{"formula": "rhombohedral TaZr3SnO10", "sg": "R3m, no. 160", "xc": "r2SCAN", "N(E) within ~0.4 eV of E_F [states/eV per atom]": 0.132}
{"formula": "hexagonal ZrNbP2", "sg": "P-6m2, no. 187", "case": "at 5 GPa", "xc": "HSE06", "N(E) within ~0.2 eV of E_F [states/eV per atom]": 0.493, "average Fermi velocity [10⁵ m/s]": 4.483}
{"formula": "monoclinic FeSbTe", "sg": "P2_1/c, no. 14", "case": "+1.5% uniaxial strain parallel to [100]", "xc": "HSE06", "cell volume per atom [Å³/atom]": 20.1}
{"formula": "trigonal Hg2Cd6S7Se", "sg": "P3m1, no. 156", "xc": "r2SCAN", "calculated energy band gap [eV]": 0.71}
{"formula": "CsCuSe", "sg": "P63/mmc", "xc": "PET-MAD-S 1.6 (machine-learned potential)", "shear modulus (VRH average) [GPa]": 21.77, "VRH Young's modulus [GPa]": 53.91, "elastic stiffness constant C11 [GPa]": 78.63, "elastic stiffness constant C12 [GPa]": 26.40, "elastic stiffness constant C13 [GPa]": 13.01, "elastic stiffness constant C33 [GPa]": 55.30}
{"formula": "monoclinic C20H8Se2", "sg": "P2_1/c, no. 14", "xc": "SevenNet-0+D3(BJ) (machine-learned potential)", "remark": "doubtful: it relaxed to a cell whose proportions differ from the given one's by over 8%", "E_f [eV atom⁻¹]": 0.03}
{"formula": "cubic CaAlBr6", "sg": "Fm-3m, no. 225", "xc": "PET-MAD-S 1.6 (machine-learned potential)", "K_0 [GPa]": 24}
{"formula": "tetragonal KAu2P", "sg": "I-42d, no. 122", "case": "biaxial ε_∥ = +0.75%, (001) plane", "xc": "B3LYP", "calculated direct band gap [eV]": 1.982}
{"formula": "cubic Fe3CuO", "sg": "Pm-3m, no. 221", "xc": "BEEF-vdW", "N(E) within ~0.2 eV of E_F [states/eV per atom]": 0.787, "degree of spin polarisation around E_F [%]": -78.65, "shear modulus (VRH average) [GPa]": 67.43, "VRH Young's modulus [GPa]": 176.4, "elastic stiffness constant C11 [GPa]": 284.3, "elastic stiffness constant C12 [GPa]": 88.17}
{"formula": "orthorhombic Ca8BiPTe4Br2", "sg": "C222, no. 21", "xc": "PBEsol", "cell volume per atom [Å³/atom]": 29.7}
{"formula": "Ru3Al2Si", "sg": "Cmmm", "xc": "HSE06", "remark": "doubtful: it includes the strain energy of another functional's geometry", "E_f [eV atom⁻¹]": -0.92}
{"formula": "monoclinic Y4SnTe4", "sg": "C2/m, no. 12", "case": "biaxial ε_∥ = -0.75%, (100) plane", "xc": "PBEsol", "N(E) within ~0.2 eV of E_F [states/eV per atom]": 0.171, "energy difference ΔE with respect to the unstrained lattice [meV per atom]": 0.935, "direction-averaged in-plane stress σ_ip (positive for tension) [GPa]": -0.553}
{"formula": "orthorhombic H4Hg2N2BrCl", "sg": "Pmm2, no. 25", "case": "biaxial ε_∥ = +1.2%, (001) plane", "xc": "PBEsol", "energy difference ΔE with respect to the unstrained lattice [meV per atom]": 0.570, "direction-averaged in-plane stress σ_ip (positive for tension) [GPa]": 0.597}
{"formula": "tetragonal UPt2In", "sg": "I4/mmm, no. 139", "case": "biaxial ε_∥ = +1%, (001) plane", "xc": "PBEsol", "N(E) within ~0.4 eV of E_F [states/eV per atom]": 1.643, "largest atomic spin magnetic moment [μ_B]": 1.453, "energy difference ΔE with respect to the unstrained lattice [meV per atom]": 2.249, "direction-averaged in-plane stress σ_ip (positive for tension) [GPa]": 1.784}
{"formula": "trigonal V2Sn3S6Se4", "sg": "P3m1, no. 156", "case": "+2% uniaxial strain parallel to [11-20]", "xc": "rev-vdW-DF2", "calculated energy band gap [eV]": 0.00}
{"formula": "tetragonal Sc4Sb2PTe", "sg": "P4/mmm, no. 123", "xc": "HSE06", "N(E) within ~0.2 eV of E_F [states/eV per atom]": 0.211, "shear modulus (VRH average) [GPa]": 48.59, "VRH Young's modulus [GPa]": 120.9, "elastic stiffness constant C11 [GPa]": 179.1, "elastic stiffness constant C12 [GPa]": 27.50, "elastic stiffness constant C13 [GPa]": 29.31}